Calculated properties

rock-salt AgCl (space group Fm$\bar{3}$m), -3% equibiaxial strain in (111), other strain components zero; PBE; calculated band gap: 0.87 eV [expt.: unstrained AgCl (NaCl structure, Fm-3m): band gap 3.25 eV (indirect, at low temperature)]